First-principles data

rhombohedral Pd6Ba2SiSb in R-3m, #166 by DFT (r2SCAN) => Fermi-level DOS including spin-orbit effects 0.41 per eV per atom
ScAgZnSn in Pmmm by DFT (r2SCAN) => Fermi-level DOS including spin-orbit effects 0.48 per eV per atom
monoclinic Ag4Te3Se2 in C2/m, #12 by r2SCAN+rVV10 => Fermi-level DOS including spin-orbit effects 0.26 per eV per atom
tetragonal Pt12Rh3V in P4/mmm, #123 by DFT (r2SCAN) => Fermi-level DOS including spin-orbit effects 1.38 per eV per atom, cohesive energy with SOC 5.28 eV per atom
tetragonal Sn3CoCa in I4mm, #107 by DFT (r2SCAN) => Fermi-level DOS including spin-orbit effects 0.44 per eV per atom
orthorhombic BiSn4Ba in Immm, #71 by DFT (r2SCAN) => Fermi-level DOS including spin-orbit effects 0.52 per eV per atom
La4FeSn in Immm by DFT (r2SCAN) => Fermi-level DOS including spin-orbit effects 0.85 per eV per atom
cubic HgAgGd2 in Fm-3m, #225 by DFT (r2SCAN) => Fermi-level DOS including spin-orbit effects 0.75 per eV per atom